Q: What does derived from our DFT code (r2SCAN) and from the RPA on formation and cohesion (on r2SCAN's orbitals) give for ordered In0.5Ga0.25Al0.25As [I-4]?
A: The RPA–DFT formation energy discrepancy is 0.03 eV/atom.

Task: estimate the derived from our DFT code (r2SCAN) and from the RPA on formation and cohesion (on r2SCAN's orbitals) result for AlTi3N [Cmcm].
Answer: RPA–DFT formation energy discrepancy 0.10 eV/atom

Q: What does derived from VASP (revTPSS) and from the RPA on formation and cohesion (on r2SCAN's orbitals) give for LaIrAs [I41md]?
A: The RPA–DFT formation energy discrepancy is 0.05 eV/atom.

Task: estimate the derived from our DFT code (r2SCAN) and from the RPA on formation and cohesion (on r2SCAN's orbitals) result for Cu2GaAlS4 [I-4].
Answer: RPA–DFT formation energy discrepancy 0.05 eV/atom